According to r2SCAN+SOC, As incorporated on the Ge sublattice in BaAuGe [P213] (1 in 8) has a density of states within about 0.4 eV of the Fermi level of 0.444 states/eV per atom.
According to r2SCAN, vanadium incorporated on the Nb sublattice (site 2 of 3) in Nb5SnGe2 [Fmmm] (1 in 20) has a density of states within about 0.4 eV of the Fermi level of 0.440 states/eV per atom.
At the r2SCAN+rVV10 level, PtGaSi (100) [P4/nmm] (10.2 Å film) shows a surface energy of 1.45 J/m2.
According to PBEsol, the (11-20) surface of CaLa2Ir [R-3m] (6.2 Å film) has a density of states within about 0.2 eV of the Fermi level of 1.180 states/eV per atom.